Computed values

Formula  Symmetry  System  lab value  Method  Remark  Result
BiSbSe2Te  C2/m  -  -  PBE+D3(BJ)  -  average layer-to-layer distance 9.607 Å
(110)-oriented NbHfC2 surface  P4/mmm, tetragonal  6.8 Å thick  -  DFT-PBEsol  -  E_surf 1.72 J/m²
MoW3S6Se2  Cm, monoclinic  ultrathin sheet, number of layers: 2  -  PBE+D3(BJ)  doubtful  ionisation energy 4.79 eV
GaNiPdAs  Pmn21, orthorhombic  -  -  DFT (r2SCAN)  -  lattice parameter a 3.479 Å; b lattice parameter 5.654 Å; unit-cell edge length c 6.062 Å
GeSi3O8  Cmmm, orthorhombic  neutral vacancy on the O sublattice (site 2 of 3), 24-atom supercell  -  PBE0@PBE  -  calculated largest energy gap near the Fermi level 5.060 eV; calculated energy gap between occupied and unoccupied states 5.060 eV
wurtzite InN  P63mc  (11-20) surface, 9.0 Å film  bulk InN (wurtzite, P63mc): band gap = 0.7 eV (298 K, approximate)  revTPSS  -  calculated band-gap energy 0.37 eV
HfZr2VSe8  C2/m  sheet, 1 layer  -  PBE+D3(BJ)  -  work function φ 5.49 eV
iron indium sulfide  I41/amd, tetragonal  S-site O, substituted fraction x = 1/16  -  DFT-PBEsol  -  lattice parameter a 7.354 Å; unit-cell edge length c 10.39 Å; mean nearest-neighbor distance dNN of the dopant site 1.989 Å; volumetric strain based on volume per atom -2.889 %
Bi3Sb3Se5S4  -  ultrathin sheet  -  PW91  doubtful: it includes the strain energy of another functional's geometry  E_mix (reference: BiSbS3 and BiSbSe3 sheets of the same type) 0.403 meV/atom
(100)-oriented HfSi4C5 surface  I-4, tetragonal  10.6 Å thick  -  DFT (r2SCAN)  -  electron affinity (EA) 5.06 eV
Sn2Si5Ge  P3m1, trigonal  -  -  DFT-PBE  -  DOS within ~0.4 eV of EF 0.083 states/eV per atom; energy of mixing ΔE_mix (reference states: SnGe3 and SnSi3, both in space group P3m1) 11.34 meV/atom
Ba  Fm-3m  (111) surface, 3.6 Å film  -  MS2  -  E_surf 0.37 J/m²